Formula	System	Method	Remark	Result
Cu(111) (clean surface)	SiH2I2 adsorbed on a full inhibitor layer of aniline (bound by aniline → C6H6N* + ½ H2; 5.4 per nm²), less one molecule per cell,, in-plane cell area 1.48 nm², pressure of the gas 10 Pa	transition-state theory on optB88-vdW//r²SCAN+rVV10	not checked against measurements; with estimated vibrations	log10 of the equilibrium fractional coverage by the intact molecule at 400 °C, ignoring reactions -10.0
W(110) (clean surface)	dicarbonyl(cyclopentadienyl)cobalt adsorbed, in-plane cell area 1.13 nm², pressure of the gas 10 Pa	transition-state theory on r²SCAN+rVV10	the adsorbed molecule has a nearly broken bond	log10 of the equilibrium fractional coverage by the intact molecule at 250 °C, ignoring reactions 0.0
a-HfO₂ (6.7 OH/nm²)	dichlorobis(cyclopentadienyl)hafnium adsorbed on a full inhibitor layer of acetylacetone (enol) (bound by Hacac + OH* → C5H7O2* + H2O; 3.3 per nm²), in-plane cell area 1.19 nm², pressure of the gas 10 Pa	transition-state theory on optB88-vdW//r²SCAN+rVV10	not checked against measurements; one patch of a glass that a learned potential made; with estimated vibrations	log10 of the equilibrium fractional coverage by the intact molecule at 250 °C, ignoring reactions -5.6
amorphous Al2O3 with 7.2 OH per nm²	dicarbonyl(methylcyclopentadienyl)(nitrosyl)molybdenum adsorbed on a full inhibitor layer of acetylacetone (enol) (bound by Hacac + OH* → C5H7O2* + H2O; 3.6 per nm²), 1.11 nm² cell, gas at 10 Pa	transition-state theory on optB88-vdW//r²SCAN+rVV10	not checked against measurements; one patch of a glass that a learned potential made; the slab has a lower form; with estimated vibrations	log10 of the equilibrium fractional coverage by the intact molecule at 250 °C, ignoring reactions -7.3
hydroxylated (1̄11) surface of monoclinic ZrO₂, with 4.5 bridging OH groups per nm²	butanal adsorbed, in-plane cell area 1.33 nm², pressure of the gas 10 Pa	transition-state theory on r²SCAN+rVV10	not checked against measurements; includes a rearrangement of the surface	log10 of the equilibrium fractional coverage by the intact molecule at 250 °C, ignoring reactions -2.8
a-TiO₂ (4.1 OH/nm²)	tetrakis(dimethylamido)hafnium adsorbed on a full inhibitor layer of bis(dimethylamino)dimethylsilane (bound by SiMe2(NMe2)2 + H* → SiC4H12N* + C2H7N; 2.0 per nm²), less one molecule per cell,, in-plane cell area 1.46 nm², pressure of the gas 10 Pa	transition-state theory on optB88-vdW//r²SCAN+rVV10	not checked against measurements; one patch of a glass that a learned potential made; with estimated vibrations	log10 of the equilibrium fractional coverage by the intact molecule at 250 °C, ignoring reactions -0.1
bare Ru(0001)	tetrakis(dimethylamido)hafnium adsorbed on a full inhibitor layer of (dimethylamino)trimethylsilane (bound by SiMe3(NMe2) → SiC5H14N* + ½ H2; 1.9 per nm²), 1.57 nm² cell, gas at 10 Pa	transition-state theory on rev-vdW-DF2//r²SCAN+rVV10	not checked against measurements; with estimated vibrations	log10 of the equilibrium fractional coverage by the intact molecule at 250 °C, ignoring reactions -10.5
amorphous Si₃N₄ with 4.3×10¹⁴ cm⁻² NH₂ and 4.3×10¹⁴ cm⁻² NH	bis(2,4-dimethylpentadienyl)ruthenium adsorbed on a full inhibitor layer of acetylacetone (enol) (bound by Hacac + NH2* → C5H7O2* + NH3; 3.4 per nm²), in-plane cell area 1.16 nm², pressure of the gas 10 Pa	transition-state theory on ωB97M-V//r²SCAN+rVV10	not checked against measurements; one patch of a glass that a learned potential made; the slab has a lower form; with estimated vibrations	log10 of the equilibrium fractional coverage by the intact molecule at 250 °C, ignoring reactions -8.2
bare Mo(110)	MoCl5 adsorbed on a full inhibitor layer of trimethoxy(phenyl)silane (bound by SiPh(OMe)3 → SiC9H13O3* + ½ H2; 1.3 per nm²), 1.54 nm² cell, gas at 10 Pa	transition-state theory on r²SCAN+rVV10	not checked against measurements; with estimated vibrations	log10 of the equilibrium fractional coverage by the intact molecule at 400 °C, ignoring reactions 0.0
dried amorphous SiO₂ with 1.4 × 10¹⁴ free OH/cm² and strained, exposed surface Si	SnCl4 adsorbed, in-plane cell area 1.45 nm², pressure of the gas 10 Pa	transition-state theory on r²SCAN+rVV10	not checked against measurements; one patch of a glass that a learned potential made; the slab has a lower form	log10 of the equilibrium fractional coverage by the intact molecule at 250 °C, ignoring reactions -5.3
a-MoO₃ with 4.1 OH/nm² (Mo native oxide model)	HfCl4 adsorbed on a full inhibitor layer of butylphosphonic acid (bound by BuPO3H2 + OH* → PC4H10O3* + H2O; 3.4 per nm²), less one molecule per cell,, in-plane cell area 1.46 nm², pressure of the gas 10 Pa	transition-state theory on optB88-vdW//r²SCAN+rVV10	not checked against measurements; one patch of a glass that a learned potential made; the reference layer relaxed to a lower form; with estimated vibrations	log10 of the equilibrium fractional coverage by the intact molecule at 250 °C, ignoring reactions -0.6
Cu₂O(100) with bridging OH at an areal density of 5.6/nm², standing in for copper's native oxide	bis(ethylcyclopentadienyl)ruthenium adsorbed on a full inhibitor layer of bis(dimethylamino)dimethylsilane (bound by SiMe2(NMe2)2 + H* → SiC4H12N* + C2H7N; 1.4 per nm²), in-plane cell area 1.43 nm², pressure of the gas 10 Pa	transition-state theory on r²SCAN+rVV10	not checked against measurements; with estimated vibrations	log10 of the equilibrium fractional coverage by the intact molecule at 250 °C, ignoring reactions -6.9
bare TiN(100)	H2O adsorbed on a full inhibitor layer of aniline (bound by aniline → C6H6N* + ½ H2; 4.5 per nm²), 1.78 nm² cell, gas at 10 Pa	transition-state theory on r²SCAN+rVV10	this method missed its lab check on layers' densities and losses	log10 of the equilibrium fractional coverage by the intact molecule at 250 °C, ignoring reactions -0.6
Pt(111) (clean surface)	HfCl4 adsorbed on a full inhibitor layer of acetylacetone (enol) (bound by Hacac → C5H7O2* + ½ H2; 2.4 per nm²), in-plane cell area 1.67 nm², pressure of the gas 10 Pa	transition-state theory on r²SCAN+rVV10	not checked against measurements; with estimated vibrations	log10 of the equilibrium fractional coverage by the intact molecule at 250 °C, ignoring reactions -2.1
amorphous Ta2O5 with 4.7 OH per nm²	aniline adsorbed, 1.27 nm² cell, gas at 10 Pa	transition-state theory on optB88-vdW//r²SCAN+rVV10	not checked against measurements; one patch of a glass that a learned potential made; the slab has a lower form	log10 of the equilibrium fractional coverage by the intact molecule at 250 °C, ignoring reactions -0.2
Co(0001) (clean surface)	tricarbonyl(trimethylenemethane)ruthenium adsorbed on a full inhibitor layer of ethanol (bound by EtOH → C2H5O* + ½ H2; 5.4 per nm²), less one molecule per cell,, in-plane cell area 1.47 nm², pressure of the gas 10 Pa	transition-state theory on rev-vdW-DF2//r²SCAN+rVV10	not checked against measurements; the reference layer relaxed to a lower form; with estimated vibrations	log10 of the equilibrium fractional coverage by the intact molecule at 250 °C, ignoring reactions -10.6
Ir(111) (clean surface)	MoO2Cl2 adsorbed, in-plane cell area 1.02 nm², pressure of the gas 10 Pa	transition-state theory on r²SCAN+rVV10	the adsorbed molecule has a nearly broken bond	log10 of the equilibrium fractional coverage by the intact molecule at 250 °C, ignoring reactions 0.0
AlN(0001) with every outermost Al atom capped, 75% by NH₂ and 25% by NH₃	MoO2Cl2 adsorbed, in-plane cell area 1.00 nm², pressure of the gas 10 Pa	transition-state theory on optB88-vdW//r²SCAN+rVV10	not checked against measurements; includes a surface proton's move; the polar slab has an unscreened field	log10 of the equilibrium fractional coverage by the intact molecule at 250 °C, ignoring reactions -8.6